Simulation summary

| compound | symmetry | case | functional | remark | result |
|---|---|---|---|---|---|
| monoclinic WCrV<sub>4</sub> | No. 10 | - | HSE | - | volume 13.2 Å³/atom |
| DyFe4Si2 | P42/mnm | - | SevenNet-0 (machine-learned potential) | - | volume 13.4 Å³/atom |
| Sc2Ag2CrW3O16 | P-4m2 | - | PET-MAD-S 1.6 (machine-learned potential) | - | highest zone-centre vibration of the computed cell 969.6 cm⁻¹ |
| tetragonal In<sub>6</sub>ZnY | No. 123 | neutral missing yttrium atom, 32-atom cell, chemical potentials of the pure elements | DFT-LDA | doubtful: it includes the strain energy of another functional's geometry | formation energy 2.42 eV |